HSE06 gives the complex formed by manganese incorporated on the gallium sublattice and a missing gallium atom in alpha-GaN (charge +1, spin 2, about C1 symmetry, nucleus: Ga with 4 N at 1.92 to 1.95 Å, 5.57 Å from the atom with the most spin) (remark: a state with opposed spins is lower; the ground state is unsure; the isotropic part lacks core polarization) a ⁶⁹Ga isotropic hyperfine coupling of -24.9 MHz and a dipolar hyperfine coupling T(⁶⁹Ga) (A∥ = A_iso + 2T) of -0.18 MHz.

DD-PBE0 on HSE06 geometries gives molybdenum incorporated on the gallium sublattice in monoclinic Ga₂O₃ (charge +2, spin 1/2, on the Ga site with 6 O at a mean 2.00 Å, about Cs symmetry, nucleus: Ga with 4 O at 1.81 to 1.89 Å, 3.37 Å from the atom with the most spin, mean of 2 alike) (remark: the isotropic part lacks core polarization) a ⁶⁹Ga isotropic hyperfine coupling of 65.7 MHz and a dipolar hyperfine coupling T(⁶⁹Ga) (A∥ = A_iso + 2T) of 3.73 MHz.